DFT results

Calculations on Ca2Rh3GaSi4 in P-4m2, no. 115 with r2SCAN yield a cell volume per atom of 17 A^3/atom.
Calculations on Y7Ir2Te2 in Imm2, no. 44 with r2SCAN yield an interband ε2 at 3 eV of 10 and an interband ε2 at 5 eV of 7.6.